First-principles data

Within DFT (r2SCAN), O bound to the Ni vacancy in dinickel silicide (Ni2Si) (No. 62) (energetically most favorable Ni site) (remark: not checked against measurements; includes the vacancy's move to another kind of site) is found to have a log10 of the vacancy concentration per host atom required to trap 50% of the O at 100 °C of -15.8, a log10 of the vacancy concentration per host atom required to trap 50% of the O at 400 °C of -9.1 and a log10 of the vacancy concentration per host atom required to trap 50% of the O at 800 °C of -6.0.
Within DD-PBE0 on HSE06 geometries, F on O's site next to a vacancy of N in Si2N2O (Cmc21) (charge +1, spin 1/2, about C1 symmetry, nucleus: Si with 1 O at 1.60 Å and 2 N at 1.70 to 1.73 Å, 3.2 Å from the atom with the most spin) (remark: this charge is never the stable one; the isotropic part lacks core polarization) is found to have a ²⁹Si Fermi contact term of -356 MHz and an axial component b of the ²⁹Si hyperfine tensor (A∥ = a + 2b) of -29.1 MHz.
Within DFT (PBEsol), Cl_W at the (103)[010] symmetric tilt grain boundary in C11b WSi2 (solute coverage of one atom per 1.00 nm²) (remark: not checked against measurements) is found to have a segregation energy at the most stable site, relative to a substitutional site in bulk WSi2 (negative = favorable segregation) of -1.26 eV.
Within PBEsol on rescaled r2SCAN geometries, Cl migration by the interstitial mechanism in Cu (Fm-3m) (remark: not checked against measurements; the small cell strains the interstitial, raising its energy; the small cell strains the saddle, raising its energy) is found to have a migration energy for three-dimensional diffusion excluding zero-point energy of 0.30 eV and a migration energy E_m for three-dimensional diffusion including r2SCAN ZPE of 0.29 eV.
Within r2SCAN + T-matrix and Boltzmann transport, substitutional K on the Ga site (K(Ga)) in wurtzite gallium nitride (charge state -2, free-carrier scattering neglected, defect concentration 1 × 10²⁰ cm⁻³, T = 300 K, RTA) (remark: this method missed its lab check on dopants that give free carriers; the defect's scattering is probably a little low) is found to have a frequency at which the cumulative κ_L reaches 50% of its total of 2.0 THz and a cutoff phonon mean free path for 50% accumulation of κ_lat of 540 nm.
Al(N(CH3)2)2Cl adsorbed on Al-terminated γ-TiAl(110) was studied in RPBE//rev-vdW-DF2 (remark: the same calculation in rev-vdW-DF2 missed its lab check), where its surface binding energy of the adsorbate, E_b (negative if bound) equals -1.40 eV and its formation energy w.r.t. Al(s) + CH4(g) + NH3(g) + HCl(g) + H2(g) equals 1.79 eV.
The reaction Si-CH3 + HCl → Si-Cl + CH4 of one molecule with one Si-CH3 bond in methylated silica glass (SiCOH) with equal numbers of methyl groups and Si atoms (simulation cell Si22C22O33H66) (one representative site, d(Si–C) = 1.84 Å, attacked Si bound to 3 O + 1 C, leaving C to 3 H + 1 Si, ∠Si–C–X = 109°, 112°, 112°) was studied in rev-vdW-DF2 on r2SCAN+rVV10 geometries (remark: the same calculation in r2SCAN+rVV10 missed its lab check on reaction energies; the glass is a bond-switching model), where its reaction energy (relative to the gas-phase molecule and pristine glass, by-product in the gas phase, negative if exothermic) equals -1.02 eV.
the reaction MoCpN* → Mo(Cp)* + N* on Mo(111) was studied in rev-vdW-DF2 (remark: this method missed its lab check), where its E_TS − E_IS, with the adsorbed reactant as initial state equals 0.84 eV.
the reaction cyclo[C(CH2CH3)CH2CH2CH2CH2]* → cyclo[C(CH2CH3)CH2CH2CH2CH]* + H* on Ru(10-11) was studied in RPBE//rev-vdW-DF2, where its E_TS − E_IS, with the adsorbed reactant as initial state equals 0.10 eV.
Within ωB97M-V//ωB97X-D3(BJ), Br loss from RuClBr2⁺ to give RuClBr⁺ in the gas phase (remark: not checked against measurements; a ground state's spin is unsure) is found to have an E_diss at 0 K of 1.92 eV.
the gas-phase dissociative electron attachment e⁻ + InH(OtBu) → InH + OtBu⁻ was studied in PBE0-D3(BJ)//ωB97X-D3(BJ) (remark: not checked against measurements), where its thermochemical threshold at 0 K equals 0.21 eV.
Mo(CO)6 adsorbed on a-SiO2 (4.1 Si-CH3/nm²) (lateral cell area 1.45 nm², under 10 Pa of gas) was studied in transition-state theory on r2SCAN+rVV10 (remark: not checked against measurements; one patch of a glass that a learned potential made; the slab may have a lower form), where its common logarithm of the fraction of sites occupied by the intact molecule at equilibrium at 250 °C, disregarding reactions equals -8.3.
Within DFT (r2SCAN), a complex of substitutional Ta on the Hf site and H in an interstitial position (Ta(Hf)–H(i)) in ordered Hf0.5Zr0.5O2 (No. 7) (polar orthorhombic phase, Hf and Zr in alternate (001) planes, charge 0, C1 symmetry, local vibrational mode: the 2nd highest of 3) is found to have a proportion of the vibrational mode's kinetic energy localised on the hydrogen of the defect of 0.94 and a mode kinetic energy fraction on O at 2.10 Å from the defect's H of 0.03.
Within ωB97M-V//ωB97X-D3(BJ), the gas-phase dissociation LaO → La + O (remark: not checked against measurements; includes a large, rough spin-orbit shift; an atom's spin-orbit lowering may be too small) is found to have a bond dissociation energy at 0 K of 7.72 eV.
gaseous SeO2 (name: selenium dioxide) was studied in ωB97M-V without VV10//ωB97X-D3(BJ) (remark: not checked against measurements), where its α_iso (static, electronic) equals 4.69 Å³.
Measurements on Au (Fm-3m) find an electron–phonon coupling constant of 0.13 (femtosecond pump-probe reflectivity). fcc gold was studied in r2SCAN+SOC (remark: not checked against measurements), where its electron-phonon coupling parameter equals 0.227, its electron–phonon transport coupling parameter equals 0.225 and its Allen-Dynes logarithmic average phonon frequency equals 8.40 meV.
the aqueous [Zr(NH2O)(OH)3(H2O)2] complex (distorted pentagonal bipyramidal, singlet, ligand bound by 1 O on N and 1 amine N; ligand, in any protonation state: hydroxylamine) was studied in ωB97M-V/SMD//B3LYP-D4 with no outer waters, where its IAO-derived charge on the zirconium atom equals 1.66 e, its q_IAO(NH2O ligand) equals -0.35 e, its mean IAO fragment charge per hydroxido ligand equals -0.53 e, its mean IAO fragment charge per aquo ligand equals 0.13 e and its partial charge on the most positive H atom from intrinsic atomic orbital analysis equals 0.429 e.
Within rev-vdW-DF2//r2SCAN+rVV10, the etch step (*N)SiF3 + *Si-F → *N-*Si + SiF4(g), where the two that stay were already bonded before the step (SiF4 leaving, with a neighbour's F; once the site has reacted with 2 HF) on Si3N4(0001) (beta phase) with surface concentrations of 6.0 × 10¹⁴ F/cm² and 6.0 × 10¹⁴ NH/cm² (1.50 nm² slab cell) (remark: r2SCAN+rVV10 missed its lab check on desorption; the product is barely a minimum) is found to have an energy to desorb the gaseous product of 0.33 eV.
antipolar orthorhombic (Pbca) HfO2 (clamped to the polar phase's (011) plane at -2% biaxial strain, in its own lowest orientation) was studied in DFT (r2SCAN) (remark: not checked against measurements), where its ΔE vs. polar Pca21 film equals -21.4 meV per formula unit.
An In atom (neighbours O at 2.13, 2.15, 2.24 and 2.26 Å; H at 1.86 Å; nearest metal Zn at 3.11 Å; 1.86 Å from the defect) at interstitial H (charge -1; as H on metal; nearest metals In at 1.9 Å, Zn at 1.9 Å, In at 2.3 Å, Ga at 3.1 Å and In at 3.3 Å) in low-density amorphous InGaZnO4 (4.75 g/cm³) was studied in LAK on r2SCAN geometries (remark: such values missed their lab check, which had only other elements; a learned potential made the glass; usually not the lowest form at this charge; includes a lasting rearrangement of the glass; the sign means little, as η is near 1), where its ¹¹⁵In nuclear quadrupole coupling constant (C_Q) equals 208 MHz and its electric field gradient asymmetry parameter equals 0.95.
Within HSE06 on r2SCAN+rVV10 geometries, ZB GaN containing 8.33% magnesium and 8.33% zirconium (cation basis) (fully relaxed Ga40Mg4Zr4N48 supercell, one special quasi-random structure) (remark: not checked against measurements) is found to have a VBO vs. wurtzite phase, anion-site alignment of 0.05 eV and a CBO with respect to the wurtzite phase (anion-aligned, positive if higher than in wurtzite) of -0.15 eV.
Within harmonic transition-state theory on optB88-vdW//rev-vdW-DF2, Al(N(CH3)2)3I → Al(N(CH3)2)3 + I (all species adsorbed, Al3Ta(110), Al termination) (remark: the same calculation in rev-vdW-DF2 missed its lab check on barriers) is found to have a log10(k_1/s⁻¹), forward step, T = 200 °C of 7.2, a log10(k_1/s⁻¹), forward step, T = 300 °C of 8.3, a log10(k_1/s⁻¹), forward step, T = 400 °C of 9.1 and a log10 of the reverse rate constant in s⁻¹ at 300 °C, per site at unit coverages of 2.3.
the gas-phase reaction SbMe2Et → SbMe2 + Et was studied in a collision-limit estimate on CCSD(T)//PBE0-D3(BJ) (remark: not checked against measurements), where its log10 of the upper limit to the high-pressure-limit rate constant (s⁻¹) at 200 °C equals -6.8, its log10 of the upper limit to the high-pressure-limit rate constant (s⁻¹) at 300 °C equals -2.3 and its log10 of the upper limit to the high-pressure-limit rate constant (s⁻¹) at 400 °C equals 0.9.
an N vacancy near the interface of Si2N2O on Si(001) (0.4 Å into the Si from interface 2, at a site bonded to 3 Si) was studied in DFT (r2SCAN) (remark: one site in one model; the same calculation in HSE06 missed its lab check), where its effective correlation energy U (negative for negative-U behavior), charge state 0 equals -0.22 eV.
Within r2SCAN-D4//ωB97X-D3(BJ), the product complex of the gas-phase protolysis Pt(MeCp)(CH3)3 + HCOOH → Pt(HCOO)(CH3)3 + MeCpH (singlet; MeCpH: 1-methylcyclopentadiene) (remark: not checked against measurements) is found to have a relative enthalpy ΔH at 298 K (isolated reactants taken as zero) of -41.8 kJ mol⁻¹.
Within DFT (r2SCAN), the Σ57 (227)[1-10] symmetric tilt grain boundary in CsCl-type NiAl is found to have a minimum Al-Al distance of 2.57 Å, a shortest Al–Ni interatomic distance of 2.28 Å and a minimum Ni-Ni distance of 2.42 Å.
Within DFT (r2SCAN), an O atom (bonded to 1 In and 2 Ga; 2.88 Å from the defect) at interstitial H (charge +1; as a hydroxyl; nearest metals Ga at 2.4 Å, Ga at 2.4 Å, In at 2.9 Å, In at 3.1 Å and Ga at 3.1 Å) in a-InGaZnO (In:Ga:Zn = 2:2:1) (remark: such values missed their lab check; a learned potential made the glass) is found to have a C_Q(¹⁷O) of 6.26 MHz and an electric field gradient asymmetry parameter of 0.21.
the gas-phase reaction MoF3(OH)2 → MoF3(OH) + OH was studied in a collision-limit estimate on ωB97M(2)//PBE0-D3(BJ) (remark: not checked against measurements), where its log10 of the upper limit to the high-pressure-limit rate constant (s⁻¹) at 200 °C equals -19.3, its log10 of the upper limit to the high-pressure-limit rate constant (s⁻¹) at 300 °C equals -12.7 and its log10 of the upper limit to the high-pressure-limit rate constant (s⁻¹) at 400 °C equals -8.0.
Within PBEsol with a finer k-mesh on r2SCAN+rVV10 geometries, a shorted capacitor of wurtzite Al0.67Sc0.33N (0001) between N-ended WN(0001) electrodes (8 cation planes thick, ordered alloy with zigzag chains of the rarer cation, NiAs-type WN strained to fit the film, abrupt single-domain model) (remark: the same calculation in r2SCAN+rVV10 missed its lab check; an electrode reconstructed; a band edge is near the Fermi level in r2SCAN+rVV10, so carriers may spill into the film; includes any change in the interface's bonding) is found to have an electron barrier with polarization pointing away from the electrode minus that with it pointing toward the electrode of -0.36 eV.
Within r2SCAN+rVV10, polar o-HfO2 with 6.25% of the cations replaced by Gd and 1.56% of the O sites left vacant as compensation ((111) epitaxial film, +2% biaxial strain, alloy modeled by one Hf30Gd2O63 SQS) is found to have an average Born effective charge of Gd of 4.01 e, an average Born effective charge of Hf of 5.17 e and an average Born effective charge of O of -2.59 e.
Within transition-state theory on rev-vdW-DF2//r2SCAN+rVV10, the reaction O-[C3H9Si]* + Ru(EtCp)2 → O-Ru(EtCp)* + [C3H9Si]EtCp (Ru(EtCp)2 = bis(ethylcyclopentadienyl)ruthenium) at a full inhibitor layer of (dimethylamino)trimethylsilane (bound by SiMe3(NMe2) + H* → SiC3H9* + C2H7N; 2.8 per nm²), less one molecule per cell, on Cu2O(100) with 5.6 bridging OH per 100 Å² (model for the native oxide on copper) (lateral cell area 1.43 nm², under 10 Pa of gas) (remark: not checked against measurements; from a constrained structure, not a true saddle; with estimated vibrations) is found to have a base-10 logarithm of the unimolecular rate constant from the adsorbed state in s⁻¹ at 250 °C of -35.8.
Within PBE0-D3(BJ)//ωB97X-D3(BJ), the gas-phase dissociative ionization e⁻ + MoOCl3 → MoCl3 + O⁺ + 2 e⁻ (remark: not checked against measurements) is found to have a thermochemical threshold at 0 K of 19.66 eV.